Within LAK + Boltzmann transport with a constant mean free path, WNiP in P-62m, #189 (DFT-r2SCAN optimised crystal structure) (remark: the same calculation in r2SCAN missed its lab check) is found to have an ordinary weak-field Hall coefficient at 295 K (negative if electron-like) (field along a) of -4.45 ×10⁻¹⁰ m³/C, an ordinary weak-field Hall coefficient at 295 K (negative if electron-like) (field along c) of -4.31 ×10⁻¹⁰ m³/C and an ordinary weak-field Hall coefficient at 295 K (negative if electron-like) (averaged over directions) of -4.41 ×10⁻¹⁰ m³/C. ZrIrSi in Pnma, #62 (r²SCAN geometry, b < a < c setting) was studied in r²SCAN with spin–orbit coupling + Boltzmann transport with a constant mean free path (remark: the same calculation in r2SCAN missed its lab check; the mean Hall coefficient's sign depends on the scattering that is assumed), where its ordinary weak-field Hall coefficient at 295 K (negative if electron-like) (field along a) equals -0.594 ×10⁻¹⁰ m³/C, its ordinary weak-field Hall coefficient at 295 K (negative if electron-like) (field along b) equals 1.37 ×10⁻¹⁰ m³/C, its ordinary weak-field Hall coefficient at 295 K (negative if electron-like) (field along c) equals -2.46 ×10⁻¹⁰ m³/C and its ordinary weak-field Hall coefficient at 295 K (negative if electron-like) (averaged over directions) equals -0.559 ×10⁻¹⁰ m³/C. CaPdPb in Pnma, #62 (r²SCAN geometry, b < a < c setting) was studied in HSE06 + Boltzmann transport with a constant relaxation time (remark: the same calculation in r2SCAN missed its lab check on Hall coefficients for a constant mean free path), where its ordinary weak-field Hall coefficient at 295 K (negative if electron-like) (field along a) equals 0.181 ×10⁻¹⁰ m³/C, its ordinary weak-field Hall coefficient at 295 K (negative if electron-like) (field along b) equals -4.05 ×10⁻¹⁰ m³/C, its ordinary weak-field Hall coefficient at 295 K (negative if electron-like) (field along c) equals -4.57 ×10⁻¹⁰ m³/C and its ordinary weak-field Hall coefficient at 295 K (negative if electron-like) (averaged over directions) equals -2.81 ×10⁻¹⁰ m³/C. CaCu4P2 in P42/mnm, #136 (DFT-r2SCAN optimised crystal structure) was studied in r²SCAN + Boltzmann transport with a constant relaxation time (remark: this method missed its lab check on Hall coefficients for a constant mean free path; so anisotropic that a polycrystal's value can lie far from the mean), where its ordinary weak-field Hall coefficient at 295 K (negative if electron-like) (field along a) equals 4.28 ×10⁻¹⁰ m³/C, its ordinary weak-field Hall coefficient at 295 K (negative if electron-like) (field along c) equals -20.7 ×10⁻¹⁰ m³/C and its ordinary weak-field Hall coefficient at 295 K (negative if electron-like) (averaged over directions) equals -4.05 ×10⁻¹⁰ m³/C. Nb5Ni4P4 in I4/m, #87 (DFT-r2SCAN optimised crystal structure) was studied in HSE06 + Boltzmann transport with a constant mean free path (remark: the same calculation in r2SCAN missed its lab check; a component's sign depends on the scattering that is assumed), where its ordinary weak-field Hall coefficient at 295 K (negative if electron-like) (field along a) equals 2.40 ×10⁻¹⁰ m³/C, its ordinary weak-field Hall coefficient at 295 K (negative if electron-like) (field along c) equals 4.10 ×10⁻¹⁰ m³/C and its ordinary weak-field Hall coefficient at 295 K (negative if electron-like) (averaged over directions) equals 2.96 ×10⁻¹⁰ m³/C. LaPdTl in P-62m, #189 (DFT-r2SCAN optimised crystal structure) was studied in HSE06 + Boltzmann transport with a constant relaxation time (remark: the same calculation in r2SCAN missed its lab check on Hall coefficients for a constant mean free path; so anisotropic that a polycrystal's value can lie far from the mean), where its ordinary weak-field Hall coefficient at 295 K (negative if electron-like) (field along a) equals 3.00 ×10⁻¹⁰ m³/C, its ordinary weak-field Hall coefficient at 295 K (negative if electron-like) (field along c) equals 8.71 ×10⁻¹⁰ m³/C and its ordinary weak-field Hall coefficient at 295 K (negative if electron-like) (averaged over directions) equals 4.90 ×10⁻¹⁰ m³/C. Within r²SCAN + Boltzmann transport with a constant mean free path, Zr5Sn3 in P63/mcm, #193 (DFT-r2SCAN optimised crystal structure) (remark: this method missed its lab check; a component's sign depends on the scattering that is assumed) is found to have an ordinary weak-field Hall coefficient at 295 K (negative if electron-like) (field along a) of -1.14 ×10⁻¹⁰ m³/C, an ordinary weak-field Hall coefficient at 295 K (negative if electron-like) (field along c) of 10.8 ×10⁻¹⁰ m³/C and an ordinary weak-field Hall coefficient at 295 K (negative if electron-like) (averaged over directions) of 2.85 ×10⁻¹⁰ m³/C. Cu3SbSe4 in I-42m, #121 (DFT-r2SCAN optimised crystal structure) was studied in HSE06 + Boltzmann transport with a constant relaxation time (remark: the same calculation in r2SCAN missed its lab check on Hall coefficients for a constant mean free path; its Fermi surface is small, so slight doping could change this greatly), where its ordinary weak-field Hall coefficient at 295 K (negative if electron-like) (field along a) equals -456 ×10⁻¹⁰ m³/C, its ordinary weak-field Hall coefficient at 295 K (negative if electron-like) (field along c) equals -530 ×10⁻¹⁰ m³/C and its ordinary weak-field Hall coefficient at 295 K (negative if electron-like) (averaged over directions) equals -481 ×10⁻¹⁰ m³/C.